crystal & space group & case & functional & remark & result \\
\hline
unsupported (011) nanosheet comprising 7 cationic layers of orthorhombic Pbcn-ZrO$_{2}$ & - & indexed on a 5.0 × 5.6 × 5.2 Å cell, bare & r²SCAN+rVV10 & not checked against measurements; the Pbcn crystal isn't quite a minimum; it may have no barrier to the lower form; only metastable & diagonal component of the surface stress tensor along the 5.03 Å cell edge (tension positive) -1.23 N/m; surface stress σ$_{s}$ perpendicular to the 5.03 Å cell vector (negative if compressive) -1.33 N/m; absolute value of the shear surface stress τ$_{xy}$ with x parallel to the 5.03 Å lattice vector 0.01 N/m \\
α-cristobalite SiO2(101) with 4.9 single silanols per nm² & - & band of the O-H stretch of hydrogen-bonded OH bonded to Si (the higher in wavenumber of 2 such; one mode per cell) at the reacting site after the step O-MoCl4* + H2O → O-MoCl3(OH)* + HCl (earlier: MoCl5 binds at O-H and loses Cl as HCl), 1.6 nm² cell & r²SCAN+rVV10 & such values missed their lab check in r2SCAN+rVV10; the product may have lower forms; rough for a hydrogen-bonded group & anharmonic wavenumber estimated from a Morse potential 3440 cm⁻¹ \\
Ge,Sn co-doped antipolar orthorhombic Pbca ZrO$_{2}$ with 3.12% Ge and 3.12% Sn on the cation sites & - & stress-free, one quasi-random Zr30GeSnO64 cell & HSE06 on r²SCAN+rVV10 geometries & not checked against measurements & HOMO offset relative to the polar orthorhombic Pca2_1 phase, with levels aligned at the anions 0.07 eV; conduction band edge relative to that of the polar Pca21 phase, with levels aligned at the anions -0.24 eV \\
gaseous 4-MeOC6H4NH2 & - & name: 4-methoxyaniline & G0W0@ωB97X-D3(BJ)//ωB97X-D3(BJ) & - & BE of occupied level 13 (levels counted from the highest, degeneracies grouped) 15.8 eV; BE of occupied level 14 (levels counted from the highest, degeneracies grouped) 16.7 eV; BE of occupied level 15 (levels counted from the highest, degeneracies grouped) 17.2 eV; BE of occupied level 16 (levels counted from the highest, degeneracies grouped) 17.6 eV; BE of occupied level 17 (levels counted from the highest, degeneracies grouped) 19.2 eV; BE of occupied level 18 (levels counted from the highest, degeneracies grouped) 20.0 eV \\
Ti on Hf's site in amorphous Hf41Si11N48 & - & mean over sites & DFT (r2SCAN) & not checked against measurements; a learned potential made the glass & site-substitution energy against elemental bulk Ti and Hf 0.45 eV \\
Si nitride Si-N bond cleavage by HF$_{2}$⁻ (Si(OH)$_{3}$-NH$_{2}$ cluster, aqueous phase) & - & 4 further explicit waters, etchant at 1 mol/L, associative path & r²SCAN-D4/SMD//B3LYP-D4 & this method missed its lab check; ωB97M-V's Si-N barriers are far below those from measured etch rates & activation free energy at 25 °C (largest rise from the reactants or any earlier minimum) 21.2 kJ/mol; log10 of the per-bond transition state theory rate in s⁻¹ at 25 °C in 1 M etchant 9.1 \\
rock salt-type Al$_{0.75}$Sc$_{0.25}$N:Mg,Zr (2.08% Mg, 2.08% Zr, relative to all cations) & - & stress-free, one quasi-random Al34Sc12ZrMgN48 cell & r²SCAN+rVV10 & this method missed its lab check & relative energy with respect to the wurtzite phase 149.7 meV per formula unit \\
V_Si near the polar-face nitrided SiO$_{2}$–4H-SiC interface & - & 5.8 Å into the 4H-SiC from interface 1, the Si face, (0001), of 4H-SiC against nitrided SiO2, at a site bonded to 4 C & hybrid DFT (HSE06) & one site in one model; the defect moves or rebonds away from this site; this method missed its lab check & Hubbard U of the defect level, U_eff, with q = -1 as the middle charge state 0.21 eV \\
wurtzite AlN & P63mc & C on N's site next to Ca on Al's site, in its lowest form at each charge & DD-r²SCAN & not checked against measurements & lowest principal elastic dipole moment at charge 0 (positive sign: defect expands the lattice) 17.7 eV; intermediate principal elastic dipole component, charge 0 (sign convention: positive = expansive) 19.3 eV; largest eigenvalue of the defect force-dipole tensor at charge 0 (positive when the defect expands the lattice) 24.3 eV \\
Ag & Fm$\bar{3}$m & Si$_{\mathrm{Ag}}$ defect & DFT (r2SCAN) & - & Bader charge on Si 0.00 e; local magnetic moment on Si 0 μB; d$_{min}$(Si-Ag) 2.87 Å \\
m-HfO$_{2}$ & - & C$_{\mathrm{O}}$-Ti$_{\mathrm{Hf}}$, charge +1, spin 1/2, on the O site with 3 Hf at a mean 2.08 Å, about C1 symmetry, nucleus: Hf with 6 O at 2.03 to 2.24 Å and 1 C at 2.68 Å, 2.68 Å from the atom with the most spin & r²SCAN on HSE06 geometries & hardly checked against measurements for such a metal; this charge is never the stable one; the isotropic part lacks core polarization & Hf-177 isotropic HFCC 8.19 MHz; ¹⁷⁷Hf dipolar HFC A$_{dip}$ (A∥ = A$_{iso}$ + 2A_dip) 1.41 MHz \\
Si$_{3}$H$_{8}$* → SiH$_{3}$SiH$_{2}$* + SiH$_{3}$* on Br-precovered, Si-terminated Mo$_{3}$Si(110) (7.4 Br/nm²) & - & 1.35 nm² cell & optB88-vdW//rev-vdW-DF2 & not checked against measurements; it may split as it lands; the layer rearranges into a higher form than its reference, and a lower one may exist; an adsorbed state may be short-lived & reaction energy E$_{rxn}$, non-interacting separate adsorbates 0.93 eV \\